DFT results

With HSE06, we obtain for an Ag_{Zn} center in zinc oxide (charge 0, spin 1/2, about C3v symmetry, nucleus: Zn with 4 O at 1.95 to 1.98 Å, 3.23 Å from the atom with the most spin, mean of 3 alike) (remark: the isotropic part lacks core polarization) an a_iso(⁶⁷Zn) of -3.02 MHz and an axial hyperfine parameter b(⁶⁷Zn) (where A∥ = a + 2b) of 0.56 MHz.